{"formula": "In0.5Al0.5As/GaAs0.625Sb0.375 on InP(001)", "xc": "HSE06 + spin-orbit coupling", "electron barrier from the first layer into the second [eV]": -0.139, "hole barrier from the first layer into the second [eV]": -0.653, "calculated first layer's gap [eV]": 1.43, "calculated second layer's gap [eV]": 0.637}
{"formula": "cubic SrF2(110) on a cubic CsF(110) substrate, fit 3", "xc": "r²SCAN+rVV10", "work of separation [J/m²]": 0.930, "shortest distance across [Å]": 2.36, "interface dipole [eV]": 0.183}
{"formula": "Fm-3m CaSe(100) on Pnma Sb2Se3(100)", "xc": "r²SCAN+rVV10", "work of separation [J/m²]": 0.261, "shortest distance across [Å]": 3.13, "interface dipole [eV]": -0.127}
{"formula": "orthorhombic MgZr3N(011)", "sg": "Cmcm", "xc": "DFT (r2SCAN)", "work function [eV]": 3.63}
{"formula": "film of Hf(0001) on β-YF3-type YF3(001)", "xc": "r²SCAN+rVV10 with HSE06 band edges", "electron barrier [eV]": 3.11}
{"formula": "InAs/AlAs0.0625Sb0.9375 on GaSb(110)", "xc": "HSE06 + spin-orbit coupling", "electron barrier from the first layer into the second [eV]": 1.41, "hole barrier from the first layer into the second [eV]": -0.184, "calculated first layer's gap [eV]": 0.253, "calculated second layer's gap [eV]": 1.48}
{"formula": "fcc Cu(100)/orthorhombic GdAlO3(100) stack", "xc": "r²SCAN+rVV10 with HSE06 band edges", "remark": "this method failed a lab check: a barrier's change between two metals on one substrate; 4f levels left out", "electron barrier [eV]": 2.86, "hole barrier [eV]": 3.98}
{"formula": "In0.6875Ga0.3125As0.8125P0.1875/In0.375Al0.625As0.6875P0.3125 heterojunction, (001) orientation, at the in-plane lattice constant of InP", "xc": "HSE06 + spin-orbit coupling", "electron barrier from the first layer into the second [eV]": 0.798, "hole barrier from the first layer into the second [eV]": 0.302, "calculated first layer's gap [eV]": 0.660, "calculated second layer's gap [eV]": 1.76}